Simulation summary

Y0.47Zr0.27La0.19Si0.07O1.15N0.34 glass by r2SCAN meta-GGA (remark: a learned potential made the glass) => static dielectric constant 24.092